Simulation summary

RbSi₃BP₄ [P2₁/m] by vdW-DF-cx -> E_f -0.3 eV/atom
ZrIrSi [Pnma] by r2SCAN meta-GGA -> E_f -1.2 eV/atom
Ca₂Ir₂In [C2/c] by r2SCAN meta-GGA -> E_f -0.5 eV/atom
YAgS2 [R-3m] by r2SCAN meta-GGA -> E_f -1.5 eV/atom
KMgHfF₇ [Cmcm] by r2SCAN+rVV10 -> E_f -3.9 eV/atom
NaCo₂O₄ [R3̄m] by r2SCAN meta-GGA -> E_f -1.4 eV/atom
Mg₂NiW₂TeO₁₂ [P2/c] by HSE06 hybrid DFT -> E_f -2.0 eV/atom
NaHf₃N₄ [R3̄m] by r2SCAN meta-GGA -> E_f -1.7 eV/atom